DFT results

Q: What does BLYP give for a (100) slab of hafnium germanate (HfGeO4) (#65) (9.9-Å-thick slab) (remark: doubtful: it includes the strain energy of another functional's geometry)?
A: The surface energy is 0.76 J/m².

Task: estimate the PET-OMat-S (machine-learned potential) result for Ni2CoSi6 (11-20) (#164) (7.5-Å-thick slab).
Answer: surface energy 1.37 J/m²